When one N atom replacing one O atom in amorphous In-Ga-Zn oxide (In:Ga:Zn atomic ratio 10:1:1) is calculated with r²SCAN (remark: a learned potential made the glass; not checked against measurements, and a related check on crystals missed; the sites that gave a value needn't be typical), the intersite standard deviation of the energy change on filling the oxygen vacancy (per ½N₂ consumed, vacant site charge 0, filled site charge -1, εF at the CBM) is 0.51 eV and the intersite standard deviation of the energy change on filling the oxygen vacancy (per ½N₂ consumed, vacant site charge +2, filled site charge -1, εF at the CBM) is 0.67 eV. We ran transition-state theory on r2SCAN+rVV10 on the reaction SiH3CH3(g) → SiH2CH3* + H* (dissociative adsorption) at two bonded surface atoms (bare Si and bare Si) on Si(110) with H termination away from the reaction site (slab model with a 1.25 nm² lateral cell) (remark: this method missed its lab check on barriers) and found that its log rate (base 10, s⁻¹ per free site) with the gas at 1 Torr as the initial state, at 400 °C is 2.0, its log rate (base 10, s⁻¹ per free site) with the gas at 1 Torr as the initial state, at 600 °C is 1.9, its log rate (base 10, s⁻¹ per free site) with the gas at 1 Torr as the initial state, at 800 °C is 1.9, its log rate (base 10, s⁻¹ per free site) with the gas at 1 Torr as the initial state, at 1000 °C is 1.9, its log k (base 10, s⁻¹) referenced to the adsorbed state, T = 400 °C is 9.6 and its log k (base 10, s⁻¹) referenced to the adsorbed state, T = 600 °C is 10.2.